DFT results

compound & system & functional & shortest ruthenium-ruthenium bond from adsorbate to surface [Å] & nearest-neighbour H_ads–Ru_surf distance [Å] & nearest-neighbour C_ads–Ru_surf distance [Å] & nearest-neighbour O_ads–Ru_surf distance [Å] & maximum C-C bond length within the adsorbate [Å] & longest Ru-O bond length in the adsorbate [Å] \\
\hline
acetylacetonato complex Ru(acac)(CO)$_{2}$ adsorbed on the (10$\bar{1}$1) face of ruthenium & acac: acetylacetonate & rev-vdW-DF2 & 2.60 & 2.00 & 1.90 & 2.14 & 1.51 & 2.08 \\